At the PBEsol level, UBC in Cmcm (+0.8% biaxial strain in the (001) plane) shows a volume of 11.6 Å^3/atom.

At the r2SCAN level, Ca₃Ga₄Si₂ in C2/m, #12 (-2% uniaxial deformation along [100]) shows a longest center-to-vertex distance in the Ga coordination polyhedron of 2.411 angstrom and a strain averaged over the two transverse directions of 0.346 %.

According to r2SCAN, S₃SrY₂ in P3̄m1, #164 (relaxed from P3̄m1 polymorph 2) has a calculated band gap of 0.00 eV.

At the PBEsol+DMFT level, Ir₅MnV₄ in P4/mmm, #123 shows a largest paramagnetic-state d-shell local moment at long times of 1.792 μ_B, a maximum instantaneous local moment of a d shell of 2.634 μ_B and a mass enhancement m*/m of 1.768.